Calculated properties

| Crystal | Case | Method | Remark | Result |
|---|---|---|---|---|
| clean Cu(111) single-crystal surface | ordered monolayer of the carboxylic acid C7H6O2 (R-COOH → RCOO* + ½ H2, R = phenyl), coverage 4.55 molecules nm⁻², 2 per surface cell | optB88-vdW on rev-vdW-DF2 geometries | this kind of calculation missed its lab check; such changes were mostly too negative; noisy by about 0.05 eV | work-function modification Δϕ due to the coating -1.35 eV |
| pristine m-HfO2(-111) | ordered monolayer of the thiol C11H24OS (R-SH → RS* + H*, R = 11-hydroxyundecyl, H* on a surface anion), coverage 4.58 molecules nm⁻², 2 per surface cell | optB88-vdW on rev-vdW-DF2 geometries | this kind of calculation missed its lab check; such changes were mostly too negative; protons moved, so the layer isn't quite the equation's product | work function change upon coating (vacuum level shift, no band bending) 0.52 eV |
| clean Ag(111) single-crystal surface | ordered monolayer of the thiol C12H26S (R-SH → RS* + ½ H2, R = dodecyl), coverage 4.63 molecules nm⁻², 1 per surface cell | optB88-vdW on rev-vdW-DF2 geometries | this kind of calculation missed its lab check; without the metal adatoms that real thiolates bind; such changes were mostly too negative; noisy by about 0.05 eV | work-function modification Δϕ due to the coating -0.57 eV |
| bare wurtzite ZnO(10-10) | ordered monolayer of the phosphonic acid C18H39O3P (R-PO(OH)2 → RPO3H* + H*, R = octadecyl, H* on a surface anion), 2.39 molecules per nm², 2 per cell | r²SCAN+rVV10 on rev-vdW-DF2 geometries | this kind of calculation missed its lab check; such changes were mostly too negative; protons moved, so the layer isn't quite the equation's product | work function change upon coating (vacuum level shift, no band bending) -0.26 eV |
| bare Ru(0001) | ordered monolayer of the alkyne C6H10 (R-C≡CH → RCC* + ½ H2, R = butyl), 3.97 molecules per nm², 1 per cell | BEEF-vdW on rev-vdW-DF2 geometries | this kind of calculation missed its lab check; such changes were mostly too negative | work-function modification Δϕ due to the coating -1.12 eV |
| clean Pt(111) single-crystal surface | ordered monolayer of the thiol C8H18S (R-SH → RS* + ½ H2, R = octyl), coverage 3.75 molecules nm⁻², 1 per surface cell | rev-vdW-DF2 | this kind of calculation missed its lab check; such changes were mostly too negative | work-function modification Δϕ due to the coating -2.10 eV |
| clean Co(0001) single-crystal surface | ordered monolayer of the sulfonic acid C4H10O3S (R-SO3H → RSO3* + ½ H2, R = butyl), coverage 3.81 molecules nm⁻², 1 per surface cell | rev-vdW-DF2 | this kind of calculation missed its lab check; such changes were mostly too negative | work-function modification Δϕ due to the coating -0.54 eV |
| clean W(110) single-crystal surface | ordered monolayer of the amine C4H11N (R-NH2 → RNH2*, R = butyl), coverage 4.04 molecules nm⁻², 2 per surface cell | rev-vdW-DF2 | this kind of calculation missed its lab check; such changes were mostly too negative | work-function modification Δϕ due to the coating -2.71 eV |
| TiO2(101) (anatase, clean surface) | ordered monolayer of the sulfonic acid C8H18O3S (R-SO3H → RSO3* + H*, R = octyl, H* on a surface anion), coverage 2.58 molecules nm⁻², 1 per surface cell | r²SCAN+rVV10 on rev-vdW-DF2 geometries | this kind of calculation missed its lab check; such changes were mostly too negative | work function change upon coating (vacuum level shift, no band bending) -0.15 eV |
| Si(111) with every atop Si site capped by one H atom | ordered monolayer of the alkyne C10H18 (Si-H* + R-C≡CH → Si-CH=CHR*, R = octyl), coverage 3.91 molecules nm⁻², 2 per surface cell | BEEF-vdW on rev-vdW-DF2 geometries | this kind of calculation missed its lab check; such changes were mostly too negative | work function change upon coating (vacuum level shift, no band bending) -0.97 eV |
| clean Ta(110) single-crystal surface | ordered monolayer of the thiol C12H26S (R-SH → RS* + ½ H2, R = dodecyl), coverage 3.72 molecules nm⁻², 2 per surface cell | BEEF-vdW on rev-vdW-DF2 geometries | this kind of calculation missed its lab check; such changes were mostly too negative | work-function modification Δϕ due to the coating -2.04 eV |
| pristine m-ZrO2(-111) | ordered monolayer of the thiol C2H6S (R-SH → RS* + H*, R = ethyl, H* on a surface anion), coverage 2.25 molecules nm⁻², 1 per surface cell | optB88-vdW on rev-vdW-DF2 geometries | this kind of calculation missed its lab check; such changes were mostly too negative | work function change upon coating (vacuum level shift, no band bending) -0.75 eV |
| α-cristobalite SiO2(101) surface with 4.9 single silanol groups per nm² | ordered monolayer of the silanetriol C11H24O3Si (O-H* + R-Si(OH)3 → O-Si(OH)2R* + H2O, R = undec-10-enyl), coverage 4.9 molecules nm⁻², 2 per surface cell | optB88-vdW on rev-vdW-DF2 geometries | this kind of calculation missed its lab check; such changes were mostly too negative; the silanes aren't cross-linked | work function change upon coating (vacuum level shift, no band bending) 0.26 eV |
| clean (0001) facet of α-phase Al2O3 | ordered monolayer of the phosphonic acid C2H7O3P (R-PO(OH)2 → RPO3H* + H*, R = ethyl, H* on a surface anion), coverage 5.11 molecules nm⁻², 1 per surface cell | rev-vdW-DF2 | this kind of calculation missed its lab check; such changes were mostly too negative; protons moved, so the layer isn't quite the equation's product; includes a rearrangement of the surface | work function change upon coating (vacuum level shift, no band bending) -0.20 eV |
| pristine m-WO3(001) | ordered monolayer of the alcohol C8H18O (R-OH → RO* + H*, R = octyl, H* on a surface anion), coverage 1.84 molecules nm⁻², 1 per surface cell | r²SCAN+rVV10 on rev-vdW-DF2 geometries | this kind of calculation missed its lab check; such changes were mostly too negative; protons moved, so the layer isn't quite the equation's product | work function change upon coating (vacuum level shift, no band bending) -1.15 eV |
| bare TiN(100) | ordered monolayer of the phosphonic acid C4H11O3P (R-PO(OH)2 → RPO3* + H2, R = butyl), 4.48 molecules per nm², 2 per cell | rev-vdW-DF2 | this kind of calculation missed its lab check; such changes were mostly too negative | work-function modification Δϕ due to the coating 1.78 eV |
| β-Si3N4(0001) surface with 6.0 OH/nm² and 6.0 NH/nm² | ordered monolayer of the silanetriol C12H12O3Si (O-H* + R-Si(OH)3 → O-Si(OH)2R* + H2O, R = biphenyl-4-yl), coverage 2 molecules nm⁻², 1 per surface cell | r²SCAN+rVV10 on rev-vdW-DF2 geometries | this kind of calculation missed its lab check; such changes were mostly too negative; the silanes aren't cross-linked | work function change upon coating (vacuum level shift, no band bending) -1.54 eV |
| unmodified Cu2O (111) surface | ordered monolayer of the carboxylic acid C13H23F3O2 (R-COOH → RCOO* + H*, R = 12,12,12-trifluorododecyl, H* on a surface anion), coverage 2.15 molecules nm⁻², 2 per surface cell | r²SCAN+rVV10 on rev-vdW-DF2 geometries | this kind of calculation missed its lab check; such changes were mostly too negative; a non-stoichiometric surface may be more stable; protons moved, so the layer isn't quite the equation's product; includes a rearrangement of the surface | work function change upon coating (vacuum level shift, no band bending) -0.59 eV |
| unmodified AlN (10-10) surface | ordered monolayer of the thiol C12H26S (R-SH → RS* + H*, R = dodecyl, H* on a surface anion), coverage 3.24 molecules nm⁻², 1 per surface cell | optB88-vdW on rev-vdW-DF2 geometries | this kind of calculation missed its lab check; such changes were mostly too negative | work function change upon coating (vacuum level shift, no band bending) -0.88 eV |
| clean Mo(110) single-crystal surface | ordered monolayer of the phosphonic acid C12H27O3P (R-PO(OH)2 → RPO3* + H2, R = dodecyl), coverage 4.09 molecules nm⁻², 2 per surface cell | rev-vdW-DF2 | this kind of calculation missed its lab check; such changes were mostly too negative | work-function modification Δϕ due to the coating -1.59 eV |